According to GGA-PBE, a (11-20) slab of Be2YN2Br in No. 187 (7.8 Å slab) (remark: doubtful: the cells may differ in a second way, such as a distortion that only some of them made, so their differences needn't come from the stated change) has a surface energy of -0.09 J/m2.
At the GGA-PBE level, the (100) surface of FeB-type HfSi in Pnma (13.6 Å film) (remark: doubtful: the k-mesh, or the interpolation on it, may be too coarse) shows a density of states within about 0.2 eV of the Fermi level of 0.475 states/eV per atom.